## zinc-blende CdTe, Te(i), net charge +2 e
DFT-r2SCAN results
remark: metastable, as the same atoms form a lower defect
Te Bader charge (one atom, 5.3 Å from the defect center): -0.57 e
Cd Bader charge (one atom, 5.5 Å from the defect center): 0.58 e